compound	functional	remark	electron Schottky barrier [eV]	hole Schottky barrier [eV]
Cmcm TiSi2(010) on Fm-3m SrO(100)	r²SCAN+rVV10 with HSE06 band edges	this method failed a lab check: a barrier's change between two metals on one substrate	0.534	4.24